DFT results

PBE run on V4Co2Ni2SiGe3 (Fmm2) finished: average distance between Ge and its 4 nearest neighbours = 2.407 Å
PBE run on Ta4C3 (R3m), neutral C vacancy (site 1 of 3), 28-atom cell, C-rich finished: ΔE_f = 1.97 eV
PBE+D3(BJ) run on PbSnO2 (P4/nmm), two-dimensional structure, 3 layers thick finished: mean nearest-neighbor separation = 2.279 Å, thickness t measured between outermost atomic centres = 12.35 Å, average layer-to-layer distance = 4.981 Å
PBEsol run on TaWS4, two-dimensional structure finished: work function = 5.84 eV
r2SCAN run on SnSi7 (R3), neutral V_Sn, simulation box of 32 atoms (remark: doubtful: the moment doesn't fit the electron count, so bands are partly filled on this k-mesh) finished: cell spin magnetic moment = 0.667 μB, largest on-site spin moment = 0.052 μB
SevenNet-0+D3(BJ) (machine-learned potential) run on Ga10AlInP10As2 (P1), neutral As_i, pure-element reservoirs, 24-atom supercell finished: ΔE_f = 1.35 eV
LDA run on SnSi4Ge5 (Imm2) (remark: doubtful: it includes the strain energy of another functional's geometry) finished: enthalpy of formation = 0.05 eV per atom
PBEsol run on Si2CGe (P3m1), (11-20) surface, 8.6 Å film finished: DOS within ~0.2 eV of E_F = 0.187 states/eV per atom
PBEsol run on Mn2SSe (P3m1) (remark: not the ground state) finished: ⟨v_F⟩ = 1.703 10⁵ m/s, largest on-site spin moment = 4.143 μB
PBE run on GeSe (germanium selenide), neutral V_Se in a sheet, simulation box of 36 atoms (remark: doubtful) finished: E_vac − E_CBM = 3.72 eV
r2SCAN run on W3Te2S4, sheet finished: theoretical energy band gap = 1.57 eV
PBE+D3(BJ) run on InAlO3 (R3c), (11-20)-oriented surface, d_slab = 10.3 Å finished: valence band maximum below the vacuum level = 6.60 eV